First-principles data

At the r²SCAN level, a Pb dopant on a Mo site in MoNi7 (#225) (substitution level 1/4) shows a cell parameter a of 7.127 Å, an average distance from the dopant site to its 12 nearest neighbors of 2.607 Å and a per-atom volume change ΔV/V_0 of 2.092 %.

At the r²SCAN level, neutral Cd on the Pb site (site 3 of 3) in Pb3CdSn2Se6 (#1) (24 atoms per supercell, pure elements as reference) shows an E_form of 0.18 eV.